{"formula": "wurtzite GaN with Sc on 20.8% of the cation sites", "case": "stress-free, one quasi-random Ga38Sc10N48 cell, single domain", "xc": "r2SCAN+rVV10", "clamped-ion piezoelectric coefficient e33 [C/m2]": -0.89, "e33 (internal-strain contribution) [C/m2]": 2.21, "elastic stiffness coefficient C33, clamped-ion contribution [GPa]": 395}
{"formula": "La,Ga-codoped polar orthorhombic (Pca2_1) Hf₀.₅Zr₀.₅O₂ with La on 6.25% and Ga on 6.25% of the cation sites and compensating vacancies on 3.12% of the O sites", "case": "no applied stress, random alloy modelled by one Hf₁₄Zr₁₄La₂Ga₂O₆₂ SQS, single-domain, axis convention: 1 the longest axis, 3 parallel to P on the fluorite-referenced branch", "xc": "r2SCAN+rVV10", "clamped-ion piezoelectric coefficient e33 [C/m2]": 0.52, "e33 (internal-strain contribution) [C/m2]": -1.90, "elastic stiffness coefficient C33, clamped-ion contribution [GPa]": 416}
{"formula": "polar o-ZrO₂ co-doped on the cation sublattice with Y (3.12%) and V (3.12%)", "case": "no applied stress, random alloy modelled by one Zr₃₀YVO₆₄ SQS, single-domain, axis convention: 1 the longest axis, 3 parallel to P on the fluorite-referenced branch", "xc": "r2SCAN+rVV10", "clamped-ion piezoelectric coefficient e33 [C/m2]": 0.64, "e33 (internal-strain contribution) [C/m2]": -2.45, "elastic stiffness coefficient C33, clamped-ion contribution [GPa]": 424}
{"formula": "wurtzite-structure AlN containing 4.17 at.% beryllium and 4.17 at.% tin relative to total cations", "case": "stress-free, Al₄₄Be₂Sn₂N₄₈ SQS supercell, one configuration, monodomain", "xc": "r2SCAN+rVV10", "clamped-ion piezoelectric coefficient e33 [C/m2]": -0.44, "e33 (internal-strain contribution) [C/m2]": 1.94, "elastic stiffness coefficient C33, clamped-ion contribution [GPa]": 471}
{"formula": "polar orthorhombic Hf₀.₅Zr₀.₅O₂ (space group 29) with cation-site Ga at 12.5% and compensating O vacancies on 3.12% of the O sublattice", "case": "single-domain (111) epitaxial film at +2% in-plane biaxial strain, single Hf₁₄Zr₁₄Ga₄O₆₂ SQS, 1 ∥ long axis, 3 ∥ polarization defined relative to the fluorite phase", "xc": "r2SCAN+rVV10", "remark": "the polar phase is strongly distorted", "clamped-ion piezoelectric coefficient e33 [C/m2]": 0.38, "e33 (internal-strain contribution) [C/m2]": -1.91, "elastic stiffness coefficient C33, clamped-ion contribution [GPa]": 424}
{"formula": "polar orthorhombic HfO₂ (space group 29) with cation-site Gd at 6.25% and compensating O vacancies on 1.56% of the O sublattice", "case": "single-domain (111) epitaxial film at +2% in-plane biaxial strain, single Hf₃₀Gd₂O₆₃ SQS, 1 ∥ long axis, 3 ∥ polarization defined relative to the fluorite phase", "xc": "r2SCAN+rVV10", "clamped-ion piezoelectric coefficient e33 [C/m2]": 0.56, "e33 (internal-strain contribution) [C/m2]": -2.06, "elastic stiffness coefficient C33, clamped-ion contribution [GPa]": 424}
{"formula": "wurtzite GaN with Sc on 33.3% of the cation sites", "case": "(0001) film at +1% biaxial strain, one quasi-random Ga32Sc16N48 cell, single domain", "xc": "r2SCAN+rVV10", "clamped-ion piezoelectric coefficient e33 [C/m2]": -0.81, "e33 (internal-strain contribution) [C/m2]": 2.92, "elastic stiffness coefficient C33, clamped-ion contribution [GPa]": 347}
{"formula": "wurtzite ZnO with Li on 8.33% of the cation sites and B on 8.33% of the cation sites", "case": "stress-free, one quasi-random Zn40Li4B4O48 cell, single domain", "xc": "r2SCAN+rVV10", "clamped-ion piezoelectric coefficient e33 [C/m2]": -0.60, "e33 (internal-strain contribution) [C/m2]": 2.07, "elastic stiffness coefficient C33, clamped-ion contribution [GPa]": 334}
{"formula": "Al,Ga-codoped polar orthorhombic (Pca2_1) ZrO₂ with Al on 3.12% and Ga on 3.12% of the cation sites and compensating vacancies on 1.56% of the O sites", "case": "no applied stress, random alloy modelled by one Zr₃₀AlGaO₆₃ SQS, single-domain, axis convention: 1 the longest axis, 3 parallel to P on the fluorite-referenced branch", "xc": "r2SCAN+rVV10", "remark": "functionals disagree widely", "clamped-ion piezoelectric coefficient e33 [C/m2]": 0.58, "e33 (internal-strain contribution) [C/m2]": -2.09}
{"formula": "wurtzite-structure AlN containing 8.33 at.% magnesium and 8.33 at.% titanium relative to total cations", "case": "(0001) growth plane, -3% biaxial strain, one quasi-random Al₄₀Mg₄Ti₄N₄₈ simulation cell, free of domain walls", "xc": "r2SCAN+rVV10", "clamped-ion piezoelectric coefficient e33 [C/m2]": -0.64, "e33 (internal-strain contribution) [C/m2]": 1.82, "elastic stiffness coefficient C33, clamped-ion contribution [GPa]": 497}
{"formula": "wurtzite-structure AlN containing 12.5 at.% gallium and 12.5 at.% lanthanum relative to total cations", "case": "stress-free, Al₃₆Ga₆La₆N₄₈ SQS supercell, one configuration, monodomain", "xc": "r2SCAN+rVV10", "clamped-ion piezoelectric coefficient e33 [C/m2]": -0.64, "e33 (internal-strain contribution) [C/m2]": 2.11, "elastic stiffness coefficient C33, clamped-ion contribution [GPa]": 405}
{"formula": "wurtzite GaN with Mg on 12.5% of the cation sites and Zr on 12.5% of the cation sites", "case": "stress-free, one quasi-random Ga36Mg6Zr6N48 cell, single domain", "xc": "r2SCAN+rVV10", "clamped-ion piezoelectric coefficient e33 [C/m2]": -0.81, "e33 (internal-strain contribution) [C/m2]": 2.52, "elastic stiffness coefficient C33, clamped-ion contribution [GPa]": 396}
{"formula": "wurtzite GaN with Zn on 6.25% of the cation sites and W on 2.08% of the cation sites", "case": "stress-free, one quasi-random Ga44Zn3WN48 cell, single domain", "xc": "r2SCAN+rVV10", "clamped-ion piezoelectric coefficient e33 [C/m2]": -0.87, "e33 (internal-strain contribution) [C/m2]": 1.65, "elastic stiffness coefficient C33, clamped-ion contribution [GPa]": 454}
{"formula": "wurtzite-structure ZnO containing 25 at.% lithium and 25 at.% indium relative to total cations", "case": "stress-free, Zn₂₄Li₁₂In₁₂O₄₈ SQS supercell, one configuration, monodomain", "xc": "r2SCAN+rVV10", "clamped-ion piezoelectric coefficient e33 [C/m2]": -0.37, "e33 (internal-strain contribution) [C/m2]": 2.32, "elastic stiffness coefficient C33, clamped-ion contribution [GPa]": 262}
{"formula": "polar orthorhombic HfO₂ (space group 29) with cation-site Ca at 3.12% and compensating O vacancies on 1.56% of the O sublattice", "case": "single-domain (001) epitaxial film at -2% in-plane biaxial strain, single Hf₃₁CaO₆₃ SQS, 1 ∥ long axis, 3 ∥ polarization defined relative to the fluorite phase", "xc": "r2SCAN+rVV10", "clamped-ion piezoelectric coefficient e33 [C/m2]": 0.62, "e33 (internal-strain contribution) [C/m2]": -1.38, "elastic stiffness coefficient C33, clamped-ion contribution [GPa]": 463}
{"formula": "boron-doped wurtzite Al₀.₆₇Sc₀.₃₃N (16.7% of cation sites)", "case": "(0001) growth plane, +1% biaxial strain, one quasi-random Al₂₄Sc₁₆B₈N₄₈ simulation cell, free of domain walls", "xc": "r2SCAN+rVV10", "clamped-ion piezoelectric coefficient e33 [C/m2]": -0.40, "e33 (internal-strain contribution) [C/m2]": 3.07, "elastic stiffness coefficient C33, clamped-ion contribution [GPa]": 385}
{"formula": "wurtzite-structure AlN containing 8.33 at.% calcium and 8.33 at.% silicon relative to total cations", "case": "(0001) growth plane, 0% biaxial strain, one quasi-random Al₄₀Ca₄Si₄N₄₈ simulation cell, free of domain walls", "xc": "r2SCAN+rVV10", "clamped-ion piezoelectric coefficient e33 [C/m2]": -0.44, "e33 (internal-strain contribution) [C/m2]": 1.96, "elastic stiffness coefficient C33, clamped-ion contribution [GPa]": 450}
{"formula": "strontium-doped wurtzite ZnO (25% of cation sites)", "case": "stress-free, Zn₃₆Sr₁₂O₄₈ SQS supercell, one configuration, monodomain", "xc": "r2SCAN+rVV10", "clamped-ion piezoelectric coefficient e33 [C/m2]": -0.55, "e33 (internal-strain contribution) [C/m2]": 1.92, "elastic stiffness coefficient C33, clamped-ion contribution [GPa]": 248}
{"formula": "wurtzite Al0.75Sc0.25N with Ca on 4.17% of the cation sites and O on 4.17% of the anion sites", "case": "stress-free, one quasi-random Al34Sc12Ca2N46O2 cell, single domain", "xc": "r2SCAN+rVV10", "clamped-ion piezoelectric coefficient e33 [C/m2]": -0.48, "e33 (internal-strain contribution) [C/m2]": 2.70, "elastic stiffness coefficient C33, clamped-ion contribution [GPa]": 371}
{"formula": "polar orthorhombic HfO₂ (space group 29) with cation-site Sc at 6.25% and compensating O vacancies on 1.56% of the O sublattice", "case": "no applied stress, random alloy modelled by one Hf₃₀Sc₂O₆₃ SQS, single-domain, axis convention: 1 the longest axis, 3 parallel to P on the fluorite-referenced branch", "xc": "r2SCAN+rVV10", "clamped-ion piezoelectric coefficient e33 [C/m2]": 0.59, "e33 (internal-strain contribution) [C/m2]": -1.84, "elastic stiffness coefficient C33, clamped-ion contribution [GPa]": 449}
{"formula": "lutetium-doped wurtzite Al₀.₇₅Sc₀.₂₅N (4.17% of cation sites)", "case": "stress-free, Al₃₄Sc₁₂Lu₂N₄₈ SQS supercell, one configuration, monodomain", "xc": "r2SCAN+rVV10", "clamped-ion piezoelectric coefficient e33 [C/m2]": -0.50, "e33 (internal-strain contribution) [C/m2]": 2.76, "elastic stiffness coefficient C33, clamped-ion contribution [GPa]": 378}
{"formula": "wurtzite GaN with Sb on 4.17% of the cation sites", "case": "stress-free, one quasi-random Ga46Sb2N48 cell, single domain", "xc": "r2SCAN+rVV10", "remark": "functionals disagree widely", "clamped-ion piezoelectric coefficient e33 [C/m2]": -0.92, "e33 (internal-strain contribution) [C/m2]": 1.21}
{"formula": "wurtzite-structure GaN containing 8.33 at.% calcium and 8.33 at.% titanium relative to total cations", "case": "(0001) growth plane, -2% biaxial strain, one quasi-random Ga₄₀Ca₄Ti₄N₄₈ simulation cell, free of domain walls", "xc": "r2SCAN+rVV10", "clamped-ion piezoelectric coefficient e33 [C/m2]": -0.97, "e33 (internal-strain contribution) [C/m2]": 1.81, "elastic stiffness coefficient C33, clamped-ion contribution [GPa]": 438}
{"formula": "polar orthorhombic HfO₂ (space group 29) with cation-site Al at 12.5% and compensating O vacancies on 3.12% of the O sublattice", "case": "single-domain (001) epitaxial film at 0% in-plane biaxial strain, single Hf₂₈Al₄O₆₂ SQS, 1 ∥ long axis, 3 ∥ polarization defined relative to the fluorite phase", "xc": "r2SCAN+rVV10", "remark": "a more distorted form of the stress-free polar phase is lower", "clamped-ion piezoelectric coefficient e33 [C/m2]": 0.49, "e33 (internal-strain contribution) [C/m2]": -2.96, "elastic stiffness coefficient C33, clamped-ion contribution [GPa]": 450}